First-principles data

YSc2RhAl3Si2 (space group Amm2), neutral yttrium antisite on the aluminum site (Y_Al) (site 2 of 2), 36-atom cell, μ_i = μ_i(pure element) by r2SCAN+D3(BJ)+SOC (remark: doubtful: it includes the strain energy of another functional's geometry) → defect formation energy 2.03 eV
ordered Mg0.5Zn0.5S0.875Se0.125 (space group Pm), neutral missing zinc atom (v_Zn) (site 3 of 4), 32-atom cell, μ_i = μ_i(pure element) by DFT (PBEsol) → defect formation energy 4.27 eV
BaNb5O8 (space group P4/m), neutral missing niobium atom (v_Nb) (5-fold site), 28-atom cell, μ_i = μ_i(pure element) by r2SCAN+D3(BJ)-ATM → defect formation energy 3.82 eV
WMo2SnS8 (space group P3m1), neutral oxygen in an interstitial position (O_i), 36-atom cell, μ_i = μ_i(pure element) by r2SCAN+rVV10 → defect formation energy -0.42 eV
Nb10Ga3Sn3 (space group P1), neutral missing gallium atom (v_Ga) (next to 2 Ga and 8 Nb), 32-atom cell, μ_i = μ_i(pure element) by DFT (PBEsol) → defect formation energy 3.29 eV
Ba3MnGe2O8 (space group P-3m1), neutral missing oxygen atom (v_O) (2-fold site), 28-atom cell, μ_i = μ_i(pure element) by DFT (PBEsol) → defect formation energy 3.38 eV
Y4ZnN3 (space group P63/mmc), neutral interstitial nitrogen (N_i), 48-atom cell, μ_i = μ_i(pure element) by MACE-MPA-0 (machine-learned potential) → defect formation energy -0.73 eV
CoPdNi10 (space group Imm2), neutral Co-on-Ni antisite (site 4 of 7), 36-atom cell, from the pure elements by DFT (PBEsol) → defect formation energy -0.11 eV
WZn6 (space group Fm-3m), neutral zinc antisite on the tungsten site (Zn_W), 28-atom host supercell, Zn-rich regime by HSE06 hybrid DFT (remark: doubtful: it includes the strain energy of another functional's geometry) → defect formation energy 1.54 eV
Sr3AlO (space group Pm-3m), neutral missing strontium atom (v_Sr), 40-atom cell, μ_i = μ_i(pure element) by r2SCAN+D4 (remark: doubtful: it includes the strain energy of another functional's geometry) → defect formation energy 1.92 eV
Ba3ZrTa2O9 (space group P4/mmm), neutral interstitial zirconium (Zr_i), 30-atom cell, μ_i = μ_i(pure element) by r2SCAN meta-GGA → defect formation energy 7.35 eV
ZrCu7Al5 (space group Cm), neutral missing aluminum atom (v_Al) (next to 4 Al, 6 Cu and 2 Zr), 26-atom cell, μ_i = μ_i(pure element) by r2SCAN meta-GGA → defect formation energy 2.42 eV
Ta3NbP4 (space group Pmm2), neutral P vacancy (site 1 of 4), 32-atom cell, from the pure elements by DFT (PBEsol) → defect formation energy 4.53 eV
Ag3GaBi3S8 (space group R-3m), neutral interstitial silver (Ag_i), 30-atom cell, μ_i = μ_i(pure element) by HSE06 hybrid DFT (remark: doubtful: it includes the strain energy of another functional's geometry) → defect formation energy -0.83 eV
Ti3Pd5 (space group Ibam), neutral carbon in an interstitial position (C_i), 32-atom host supercell, Pd-rich regime by DFT-LDA (remark: doubtful: it includes the strain energy of another functional's geometry) → defect formation energy -0.13 eV
CaMgF4 (space group C2/c), neutral Cu interstitial, 24-atom cell, from the pure elements by DFT (PBEsol) → defect formation energy 5.11 eV
Mo6PtNi (space group P4/mmm), neutral missing nickel atom (v_Ni), 32-atom cell, μ_i = μ_i(pure element) by HSE06 hybrid DFT (remark: doubtful: it includes the strain energy of another functional's geometry) → defect formation energy 2.95 eV
Sc7NiI12 (space group R-3), neutral missing iodine atom (v_I) (site 1 of 2), 40-atom cell, μ_i = μ_i(pure element) by DFT (PBEsol) (remark: doubtful) → defect formation energy 3.12 eV
Sc3CoAl5 (space group Amm2), neutral interstitial cobalt (Co_i), 36-atom cell, μ_i = μ_i(pure element) by r2SCAN meta-GGA → defect formation energy 0.82 eV
CuInHfSe4 (space group Imma), neutral missing selenium atom (v_Se) (next to 1 Cu, 1 Hf and 2 In), 28-atom cell, μ_i = μ_i(pure element) by HSE06 hybrid DFT (remark: doubtful: it includes the strain energy of another functional's geometry) → defect formation energy 2.80 eV
Ta2Nb5 (space group C2/m), neutral niobium antisite on the tantalum site (Nb_Ta), 28-atom host supercell, Nb-rich regime by SevenNet-l3i5 (machine-learned potential) → defect formation energy 0.00 eV
Mg2CdZn3O6 (space group Pm), neutral interstitial cadmium (Cd_i), 24-atom cell, μ_i = μ_i(pure element) by PET-OMat-S (machine-learned potential) → defect formation energy 3.55 eV
TiMo3Te8 (space group Pmm2), neutral missing molybdenum atom (v_Mo) (site 3 of 3), 24-atom cell, μ_i = μ_i(pure element) by r2SCAN+rVV10+SOC (remark: doubtful: it includes the strain energy of another functional's geometry) → defect formation energy 1.93 eV
CoAgCu (space group C2/m), neutral copper antisite on the cobalt site (Cu_Co), 36-atom cell, μ_i = μ_i(pure element) by DFT (PBEsol) → defect formation energy -0.24 eV